DFT results

PbSi4Ge5 (space group No. 160) | GGA-PBE | volume: 25 Å³ per atom
TaNbC (space group No. 164), (11-20) biaxial strain, ε = +0.75% | GGA-PBE | lattice constant a: 3.145 Å | lattice constant c: 10.02 Å | density: 11.13 g/cm³ | mean distance to the nearest neighbour: 2.196 Å | shortest distance from C to its first shell of neighbours: 2.192 Å | longest distance from C to its first shell of neighbours: 2.217 Å
Y4S5O (space group No. 8) | HSE06@PBE | computed smallest direct gap: 3.292 eV
ordered In0.4Ga0.6Sb (space group No. 160) | DFT-LDA (remark: doubtful) | density of states within about 0.2 eV of the Fermi level: 0.032 states/eV per atom